Calculated properties

amorphous SiO2 bearing 1.4 free OH groups per nm², top Si atom (originally bonded to 4 O) carrying 1 HCOO (the surface has 1 H on its O atoms), 1.45 nm² cell; r2SCAN+rVV10 (remark: one patch of a glass that a learned potential made; the site is in a strained three-membered ring; the surface is metastable, as it has a lower form); Bader charge of the Si atom 3.34 e; total Bader charge of the ligands -0.84 e; outward displacement of the Si atom -0.30 Å; length of the Si atom's shortest bond to the surface 1.61 Å; number of the Si atom's remaining bonds to the surface 2